First-principles data

HSE06 on r2SCAN+rVV10 geometries gives B/La co-substituted AlN in the layered hexagonal phase, kept flat, with cation-site fractions of 4.17% and 4.17%, respectively (relaxed lattice parameters and positions (zero stress), one Al44B2La2N48 SQS, no configurational averaging) (remark: not checked against measurements) a ΔEv relative to wurtzite (anion alignment) of 0.84 eV and a ΔCBM vs. wurtzite, anion alignment of -0.22 eV.